First-principles data

Calculations on Mg₂Rh₃Bi [P3̄m1] with r2SCAN yield a first-step mass loss due to Mg release of 7.4 %.